Calculated properties

hexagonal KNbSe2 [P63/mmc]
functional: G0W0 from r²SCAN
G0W0 Fermi surface complexity factor for electrons: 15.0
G0W0 electron effective mass along the lightest direction: 0.67 mₑ
largest principal electron effective mass (G₀W₀): 0.69 mₑ
assured G₀W₀ conduction-band complexity factor: 6.1
assured DOS mass m_d* for electrons from G₀W₀: 1.96 mₑ